Calculated properties

With harmonic transition-state theory on rev-vdW-DF2, we obtain for the elementary step O2* → 2O* on Rh(111) in the presence of 3.0 CH2CHCH2* per nm² (A = 1.01 nm²) (remark: this method missed its lab check on clean surfaces' barriers) a log10(kf/s⁻¹) at 200 °C of 12.6, a log10(kf/s⁻¹) at 300 °C of 12.6, a log10(kf/s⁻¹) at 400 °C of 12.7 and a log10 of the reverse reaction rate per site in s⁻¹ at unit coverages and 300 °C of -9.6.